Simulation summary

At the AK13 level, monoclinic Cl4 K2 Rb1 Tl1 (space group P2/m, No. 10) (remark: doubtful) shows a harmonic average of the effective mass of holes over crystal directions of 3.061 m_0. According to PET-OMAD-S+D3(BJ) (machine-learned potential), BeZn4SeTe4 (space group R3m) (remark: without LO-TO splitting) has a highest optical phonon frequency at Γ of 495 1/cm. According to HSE06, rhombohedral Au1 In1 Se2 (space group R-3m, No. 166) has a volume of 27.7 Å³/atom. At the HSE06 level, ZrTeH2 (space group R-3m) shows a calculated Eg^dir of 0.776 eV. According to HSE06, AuZn5 (space group P-62m) (-1.5% biaxial strain in the (0001) plane) has a calculated band-gap energy of 0.00 eV. At the LDA level, monoclinic Ca2 Hf3 O8 (space group C2/m, No. 12) (shear strain of +2.25% between the [100] and [010] directions) shows an energy relative to the unstrained structure of 0.746 meV/atom and a shear stress component of 0.790 GPa. According to r²SCAN, monoclinic Ba1 Cu2 Se2 Si1 Te2 (space group C2, No. 5) has a lowest Γ-point phonon frequency excluding acoustic modes (imaginary reported as negative) of 36.42 1/cm. At the SevenNet-l3i5 (machine-learned potential) level, tetragonal Ag3 Au2 Sc2 Zn1 (space group P-4m2, No. 115) shows a volume of 18.1 Å³/atom.